VBO4 (I-4) was studied in r2SCAN, where its refractive indices for light polarised (across c) equals 1.847 and its refractive indices for light polarised (along c) equals 1.858.

K3Na4Si3(BF4)F18 (Imm2) was studied in r2SCAN, where its refractive indices for light polarised (along a) equals 1.349, its refractive indices for light polarised (along b) equals 1.350 and its refractive indices for light polarised (along c) equals 1.347.

Within r²SCAN and r²SCAN+rVV10, CaAg2SnS4 (I-42m) is found to have a refractive indices for light polarised (across c) of 2.383 and a refractive indices for light polarised (along c) of 2.391.

C12H6N4O2Zn (Pc) was studied in r²SCAN and r²SCAN+rVV10, where its refractive indices for light polarised (at θ = 41° from z and φ = 0° from x) equals 1.505, its refractive indices for light polarised (at θ = 49° from z and φ = 180° from x) equals 1.842 and its refractive indices for light polarised (along b) equals 2.073.

Within r2SCAN, AgC2N3 (P3121) is found to have a refractive indices for light polarised (across c) of 1.723 and a refractive indices for light polarised (along c) of 2.364.

C6H8BKN4 (Cmc21) was studied in r²SCAN and r²SCAN+rVV10, where its refractive indices for light polarised (along a) equals 1.634, its refractive indices for light polarised (along b) equals 1.602 and its refractive indices for light polarised (along c) equals 1.575.

alpha-Bi2O2(SeO3) (Aem2) was studied in r2SCAN, where its refractive indices for light polarised (along a) equals 2.127, its refractive indices for light polarised (along b) equals 2.183 and its refractive indices for light polarised (along c) equals 2.250.

InAl3N4 (Cm) was studied in r2SCAN, where its refractive indices for light polarised (along b) equals 2.165, its refractive indices for light polarised (at θ = 42° from z and φ = 180° from x) equals 2.184 and its refractive indices for light polarised (at θ = 48° from z and φ = 0° from x) equals 2.232.

lithium disilicate (Li2Si2O5) (Ccc2) was studied in r2SCAN, where its refractive indices for light polarised (along a) equals 1.548, its refractive indices for light polarised (along b) equals 1.551 and its refractive indices for light polarised (along c) equals 1.560. As measured, Li2Si2O5 (Ccc2) has a refractive index of 1.547 (low-temperature form, at 589 nm, least principal value) and a refractive index of 1.55 (orthorhombic, at 589 nm, middle principal value).

CsAsF4 (P21) was studied in r2SCAN, where its refractive indices for light polarised (at θ = 32° from z and φ = 180° from x) equals 1.440, its refractive indices for light polarised (along b) equals 1.462 and its refractive indices for light polarised (at θ = 58° from z and φ = 0° from x) equals 1.502.

Within r2SCAN, Ag5(BF4)F4 (I-4) is found to have a refractive indices for light polarised (across c) of 1.751 and a refractive indices for light polarised (along c) of 1.737.

BaCaGa4O8 (Imm2) was studied in r2SCAN, where its refractive indices for light polarised (along a) equals 1.797, its refractive indices for light polarised (along b) equals 1.839 and its refractive indices for light polarised (along c) equals 1.828.

Pb3TiO5 (P21) was studied in r2SCAN, where its refractive indices for light polarised (at θ = 31° from z and φ = 180° from x) equals 2.186, its refractive indices for light polarised (along b) equals 2.263 and its refractive indices for light polarised (at θ = 59° from z and φ = 0° from x) equals 2.277.

BaSrCaWO6 (Cm) was studied in r2SCAN, where its refractive indices for light polarised (at θ = 43° from z and φ = 0° from x) equals 2.019, its refractive indices for light polarised (along b) equals 2.019 and its refractive indices for light polarised (at θ = 47° from z and φ = 180° from x) equals 2.024.

Within r2SCAN, Bi4MgO8 (P1) is found to have a refractive indices for light polarised (at θ = 80° from z and φ = 30° from x) of 2.305, a refractive indices for light polarised (at θ = 80° from z and φ = −62° from x) of 2.418 and a refractive indices for light polarised (at θ = 14° from z and φ = 165° from x) of 2.569.

Within r2SCAN, KAl2(PO4)2(OH)·4H2O (Pba2) is found to have a refractive indices for light polarised (along a) of 1.556, a refractive indices for light polarised (along b) of 1.563 and a refractive indices for light polarised (along c) of 1.553. Experiment gives KAl2(PO4)2(OH)·4H2O (Pba2) a refractive index of 1.531 (minyulite, at 589 nm, least principal value) and a refractive index of 1.534 (minyulite, at 589 nm, middle principal value).